Computed values

[DFT-PBEsol] Li2EuGeS4 (space group I-42m), +0.75% biaxial strain in the (100) plane: net moment = 0.88 μB/atom